Computed values

compound & space group & case & observed & functional & remark & result \\
\hline
W$_{2}$Re$_{3}$Os$_{4}$B & P$\bar{6}$m2 & no spin & - & DFT (r2SCAN) & - & cell volume per atom 13.8 Å³ per atom \\
Ti3SnN & Pm-3m & - & - & DFT (r2SCAN) & - & magnetization M 0.58 Bohr magnetons per atom \\
CoNbTe$_{2}$ & P2$_{1}$/c & - & - & DFT (r2SCAN) & - & mass density 7.07 g cm⁻³; energy relative to the most stable decomposition products 86 meV atom⁻¹; cohesive energy 4.30 eV per atom; Fermi-level density of states 0.47 per eV per atom \\
CaFe$_{4}$Al$_{6}$Si$_{2}$ & Immm & - & - & DFT (r2SCAN) & - & magnetization M 0.00 Bohr magnetons per atom \\
Ni$_{3}$Fe$_{2}$GeO$_{11}$ & R3m & - & - & r²SCAN+U & - & ΔH$_{f}$ -1.12 eV per atom \\
Pb$_{7}$C$_{2}$ & P$\bar{1}$ & - & - & DFT (r2SCAN) & - & mass density 10.22 g cm⁻³; energy relative to the most stable decomposition products 41 meV atom⁻¹; cohesive energy 3.84 eV per atom; Fermi-level density of states 0.44 per eV per atom \\
InOsO$_{4}$ & P2/c & - & - & DFT (r2SCAN) & - & shear elastic modulus 75 GPa; Young modulus 200 GPa \\
Ti$_{2}$MoGa & Fm$\bar{3}$m & - & - & DFT (r2SCAN) & - & ΔH$_{f}$ -0.38 eV per atom \\
LaAl$_{7}$V$_{6}$O$_{18}$ (4$\bar{3}$$\bar{1}$1) & R$\bar{3}$ & - & - & DFT (r2SCAN) & may be polar & surface energy per unit area 1.37 J m-2 \\
Er2Fe6Co6P7 & P-6 & (12-31) surface & - & DFT (r2SCAN) & - & surface energy per unit area 1.79 J m-2 \\
SmMoMnGe$_{2}$ & P4/nmm & - & - & DFT (r2SCAN) & - & mass density 7.93 g cm⁻³; energy relative to the most stable decomposition products 49 meV atom⁻¹; Fermi-level density of states 0.40 per eV per atom \\
B4 magnesium selenide & - & - & MgSe (rock-salt, Fm-3m): electronic permittivity = 5.95 & DFT (r2SCAN) & - & high-frequency dielectric constant ε$_{∞}$ (r2SCAN) 4.24 \\
Mn2TiTe4 & Cmmm & - & - & DFT (r2SCAN) & - & ΔH$_{f}$ -0.62 eV per atom \\
Re$_{5}$Tc$_{4}$Ge & Amm2 & - & - & DFT (r2SCAN) & - & ΔH$_{f}$ -0.01 eV per atom \\
Li$_{3}$NbO$_{3}$ & R$\bar{3}$ & - & - & DFT (r2SCAN) & - & cell volume per atom 9.4 Å³ per atom \\
Cu1 Mg1 O2 & C2 & - & - & DFT (r2SCAN) & - & max. atomic moment 0.61 μB; saturation magnetization 0.00 T; ferromagnetic stabilization energy relative to the lowest competing magnetic order -52.3 meV per magnetic atom \\
KSr2Ti2OsO9 & P4mm & - & - & r²SCAN+U & - & max. atomic moment 1.06 μB; saturation magnetization 0.00 T; ferromagnetic stabilization energy relative to the lowest competing magnetic order -275 meV per magnetic atom \\
rhenium mononitride (ReN) & P6$_{3}$/mmc & - & - & DFT (r2SCAN) & - & bulk modulus K 426 GPa \\
Ag$_{3}$SbO$_{3}$ & R$\bar{3}$ & - & - & r²SCAN+rVV10 & - & cell volume per atom 15.0 Å³ per atom \\
Fe2Ni3Zn & Cmmm & - & - & DFT (r2SCAN) & - & shear elastic modulus 71 GPa; Young modulus 187 GPa \\
Lu$_{2}$RuO$_{6}$ & P$\bar{1}$ & - & - & hybrid DFT (HSE06) & - & max. atomic moment 0.85 μB; saturation magnetization 0.00 T; ferromagnetic stabilization energy relative to the lowest competing magnetic order -58 meV per magnetic atom \\
K$_{2}$TeSe$_{2}$ & Cmc2$_{1}$ & - & - & r²SCAN+rVV10 & - & mass density 3.86 g cm⁻³; energy relative to the most stable decomposition products -47 meV atom⁻¹; cohesive energy 2.93 eV per atom \\
Mn2PtAl & P63/mmc & - & - & DFT (r2SCAN) & - & ΔH$_{f}$ -0.56 eV per atom \\
Ca$_{2}$MgP$_{2}$ & Cmc2$_{1}$ & - & - & AFQMC on cohesion (with the RPA's size correction) & - & auxiliary-field QMC cohesive energy E$_{coh}$ 3.66 eV per atom; correlation share of E$_{coh}$ 38 % \\
KSr$_{2}$Ni$_{2}$O$_{6}$ & C2/c & - & - & r²SCANh & - & ΔH$_{f}$ -1.90 eV per atom \\
Al$_{4}$Ge$_{3}$ & P2/m & - & - & DFT (r2SCAN) & - & ΔH$_{f}$ 0.04 eV per atom \\
GeMoO$_{4}$ & C2/m & - & - & hybrid DFT (HSE06) & - & theoretical direct gap E$_{g}$^dir 1.71 eV \\
gurimite (barium orthovanadate) & - & - & - & G₀W₀@r²SCAN & - & theoretical E$_{g}$,dir − E$_{g}$ (G0W0, no excitonic effects) 0.19 eV \\
FeGeS2 & P-4 & - & - & r²SCAN+rVV10 & the magnetic order is undecided & magnetization M 0.00 Bohr magnetons per atom \\
MgCoTe$_{3}$ & P$\bar{3}$ & - & - & r²SCAN+rVV10 & - & magnetization M 0.00 Bohr magnetons per atom \\
Mo$_{4}$C & P2$_{1}$ & - & - & DFT (r2SCAN) & - & ΔH$_{f}$ -0.04 eV per atom \\
Ca$_{3}$AsP & Pnma & - & - & DFT (r2SCAN) & - & shear elastic modulus 32 GPa; Young modulus 78 GPa \\